r2SCAN meta-GGA predicts that Sr8IrGa2 (space group C2/m) has a states at the Fermi level of 0.87 per eV per atom.